Simulation summary

crystal & case & theory & remark & result \\
\hline
cubic In2O3 & complex of C incorporated on the O sublattice and W incorporated on the In sublattice (CO–WIn) & HSE06 & a level of C_O–W_In may be missing & M_tot (q = +3) 0 μB; M_tot (q = +1) 0 μB \\
anatase TiO2 & Cu hopping between interstitial positions, q = +2, unpaired electrons: 1 & RPA+ on HSE06's orbitals & this method missed its lab check & 3D migration barrier 1.00 eV \\